Computed values

C [Fd-3m], C interstitial next to a substitutional Mg atom (C_i–Mg_C), charge -1, spin 1/2, about Cs symmetry, nucleus: C with 4 C at 1.50 to 1.56 Å, 2.17 Å from the atom with the most spin, mean of 2 alike; HSE06 hybrid DFT; A_iso(¹³C): 44.2 MHz; axial component b of the carbon-13 hyperfine tensor (A∥ = a + 2b): 4.08 MHz; spin density integrated over the atom's Voronoi cell: 0.035 electrons; atomic s spin population ρ_s (PAW sphere): 0.006 electrons; N_p↑ − N_p↓ in the atom's PAW sphere: 0.017 electrons
4H-SiC, Sc substitutional on Si next to a C-on-Si antisite (Sc_Si–C_Si), 4H polytype, charge 0, spin 1/2, on the hexagonal site of Si and the quasi-cubic site of Si, about Cs symmetry, nucleus: C with 3 Si at 1.86 to 1.87 Å, with the most spin; HSE06 hybrid DFT; A_iso(¹³C): 89.1 MHz; axial component b of the carbon-13 hyperfine tensor (A∥ = a + 2b): 60.6 MHz; spin density integrated over the atom's Voronoi cell: 0.693 electrons; atomic s spin population ρ_s (PAW sphere): 0.024 electrons; N_p↑ − N_p↓ in the atom's PAW sphere: 0.343 electrons